Crystal & Space group & System & Method & Remark & Result \\
\hline
tetragonal Nb2Si(101) & I4/mcm, tetragonal & d_slab = 3.9 Å & TASK & - & work function Φ 3.53 eV \\
In3N2P & P3m1 & Si substituting for In (site 3 of 6), 1 in 18 & DFT-r2SCAN & - & DOS within ~0.4 eV of EF 0.060 states/eV per atom \\
orthorhombic lead zirconate (PbZrO3) & Imma, orthorhombic & substitutional Ga on the Pb site (Ga_Pb), 1 out of 8 & DFT-PBEsol & doubtful: differences from other cells or methods may come from unequal k-meshes, smearings or other settings & max. atomic spin moment ms 0.172 Bohr magnetons \\
Ba2SrLu4O9 & R32 & - & SevenNet-l3i5 (machine-learned potential) & - & c44 41.77 GPa; highest Gamma-point phonon wavenumber of the calculated cell 653.0 cm^-1; Ba3Lu4O9–Sr3Lu4O9 mixing energy (R32 endmembers as reference) 13.95 meV atom⁻¹; polycrystalline Poisson's ratio ν (Hill average) 0.286; longitudinal wave velocity of the polycrystalline aggregate 4.844 km s⁻¹; aggregate shear-wave velocity VS 2.653 km s⁻¹ \\
tetragonal BaCa2Mg(110) & P4/mmm, tetragonal & d_slab = 11.1 Å & DFT-r2SCAN & - & average nearest-neighbor distance 3.562 Å; extent of the slab's atomic coordinates along the surface normal 9.382 Å; minimum distance between any two atoms 3.332 Å \\
TaW3SSe7 & Cm & Te substituting for Se (site 4 of 7), 7.14% Te & GFN1-xTB (tight binding) & doubtful: the cells may differ in a second way, such as a distortion that only some of them made, so their differences needn't come from the stated change & DOS within ~0.4 eV of EF 0.242 states/eV per atom \\
tetragonal Mg4AsSe2I & I-4, tetragonal & - & rSCAN & doubtful: it includes the strain energy of another functional's geometry & formation energy per atom -1.16 eV per atom \\
Heusler MnPd2In & - & - & DFT-r2SCAN & - & net spin moment 1.11 μB/atom \\
monoclinic ordered Ta0.5Nb0.5P(010) & Pc, monoclinic & d_slab = 4.7 Å & DFT (LDA) & doubtful & work function Φ 4.71 eV \\
tetragonal UBiTe & P4/nmm, tetragonal & - & DFT (LDA) & - & DOS within ~0.2 eV of EF 3.001 states/eV per atom; spin polarization P close to the Fermi level 87.92 %; max. atomic spin moment ms 2.361 Bohr magnetons \\
monoclinic PdAu3Cu2Sn8 & Pm, monoclinic & - & HSE12s & - & DOS within ~0.4 eV of EF 0.323 states/eV per atom \\
monoclinic MgSb2F8 & C2/m, monoclinic & sheet, 1 monolayer & N12-SX & - & conduction band minimum below the vacuum level 1.10 eV \\